DFT results

DFT-PBEsol predicts that AgYS2 (P-3m1, #164) has a c13 of 46.50 GPa, a c33 of 137.2 GPa, a c44 of 4.50 GPa and a Poisson's ratio νH in the Hill approximation of 0.401.
r2SCAN+rVV10 gives ordered In0.25Ga0.25Al0.5Sb0.75As0.25 (Cm, #8) a directionally averaged hole effective mass (harmonic mean) of 0.146 mₑ.